When triclinic titanium zinc antimonide Ti8ZnSb2 (P-1) is calculated with HSE12s, the density of states N(E) averaged over approximately E_F ± 0.4 eV is 0.746 states/eV per atom.

We ran r2SCAN+SOC on Sb substituting for Sn in SnGe3 (I-42d) (1 in 8) and found that its density of states N(E) averaged over approximately E_F ± 0.4 eV is 0.145 states/eV per atom.

When the rhombohedral Sr-Zn compound SrZn3 (11-20) surface (R-3m) (film thickness 6.5 Å) is calculated with r2SCAN+SOC, the E_surf is 0.8 J m⁻².

When monoclinic Al2SeSCl2 (Pm) is calculated with r2SCAN+D3(BJ), the bulk elastic modulus is 27 GPa.

We ran HSE06 on trigonal magnesium lanthanum nickel arsenide MgLaNi2As2 (P-3m1) (remark: doubtful: it includes the strain energy of another functional's geometry) and found that its E_form is -0.9 eV atom⁻¹.

We ran HSE06 on hexagonal calcium palladium gallium germanide Ca3Pd2Ga3Ge (P-62m) (remark: doubtful: it includes the strain energy of another functional's geometry) and found that its E_form is -0.7 eV atom⁻¹.

When the tetragonal Fe-Pt-Ni compound FePt2Ni (100) surface (I-4m2) (film thickness 9.3 Å) is calculated with HSE06 (remark: doubtful: it includes the strain energy of another functional's geometry), the E_surf is 2.0 J m⁻².

We ran r2SCAN on Fe2Ir (C2/m) and found that its net spin moment is 2.2 μ_B/atom.